First-principles data

compound & symmetry & system & theory & remark & result & measured \\
\hline
WMo & Cmmm & +2% biaxial strain in (100), no Poisson relaxation & vdW-DF-cx & - & density of states at the Fermi level 0.534 states/eV per atom; mean Fermi speed 7.784 10⁵ m/s & - \\
Bi2Se & P-3m1 & - & DFT (PBE) & - & V/N 32 A^3/atom & - \\
La2SbF2Cl & P4mm & - & PET-MAD-S 1.6 (machine-learned potential) & doubtful: the cell is unstable against strain in DFT & G_VRH 18.35 GPa; Hill-averaged Young's modulus 50.76 GPa; c11 110.2 GPa; c12 41.24 GPa; c13 64.47 GPa; c33 89.23 GPa & - \\
PtAg3 & Pnnm & - & r2SCAN meta-GGA & doubtful: it includes the strain energy of another functional's geometry & enthalpy of formation 0.0 eV per atom & - \\
alpha-WSnO4 & - & +2% biaxial strain in (100), no Poisson relaxation & PET-OMAD-S (machine-learned potential) & - & E_strain 5.914 meV atom⁻¹; average in-plane stress (σxx + σyy)/2 (tensile > 0) 3.375 GPa & - \\
Ga3Al4PAs6 & Cm & -1% (100) biaxial strain & HSE06@PBE & - & theoretical electronic band gap 2.0 eV & - \\
SrSc2TiO6 & R32 & - & HSE06 hybrid DFT & - & theoretical lowest direct bandgap 3.615 eV & - \\
WHfSe2Te2 & P-6m2 & uniaxial strain ∥ [11-20]: +2% & rVV10 & - & theoretical electronic band gap 0.0 eV & - \\
TaNbN2 & P-6m2 & +3% biaxial strain in (0001), no Poisson relaxation & DFT (PBE) & - & density of states within about 0.2 eV of the Fermi energy 0.225 states/eV per atom; mean Fermi speed 4.482 10⁵ m/s; E_strain 45.95 meV atom⁻¹; average in-plane stress (σxx + σyy)/2 (tensile > 0) 21.31 GPa & - \\
aluminium antimonide & - & - & DFT (PBE) & doubtful & CBM effective mass 0.17 m0 & electron mass = 0.3 m_e (mean value) \\
Hf3ZrSe8 & - & 2D sheet & r2SCAN meta-GGA & - & CBM effective mass 0.36 m0 & - \\
dicesium tin hexaiodide & Fm-3m & - & MACE-MPA-0 (machine-learned potential) & - & G_VRH 3.32 GPa; Hill-averaged Young's modulus 8.88 GPa; c11 11.89 GPa; c12 7.68 GPa; c44 4.51 GPa; Poisson's ratio from the Hill-averaged bulk and shear moduli 0.337 & - \\
KLaZr2O6 & Fm-3m & - & DFT (PBEsol) & without LO-TO splitting & highest-frequency Γ mode without LO–TO splitting 858 cm⁻¹ & - \\
CdZnTe2 & P3m1 & - & r2SCAN meta-GGA & - & bulk elastic modulus 44 GPa & - \\
Al2CoCu & P4/mmm & +2.4% strain along the [110] axis, no transverse cell relaxation & DFT (PBEsol) & - & mean distance to the closest neighbouring atom 2.476 Å; smallest first-neighbour distance of cobalt 2.448 Å; maximum first-shell Co–neighbour separation r_max 2.488 Å & - \\
Zr3VO8 & Pm-3m & 2 GPa & HSE06 hybrid DFT & - & theoretical electronic band gap 0.0 eV & - \\